{"compound": "monoclinic BaAg2SiF8", "space_group": "P2/m, monoclinic", "method": "r2SCAN", "nearest neighbours (Si–F) [Å]": 1.69, "nearest neighbours (Ag–F) [Å]": 2.36, "nearest neighbours (Ba–F) [Å]": 2.64}
{"compound": "trigonal Ni2MnF6", "space_group": "P-31m, trigonal", "method": "r2SCAN+U", "nearest neighbours (Ni–F) [Å]": 2.01, "nearest neighbours (Mn–F) [Å]": 2.13}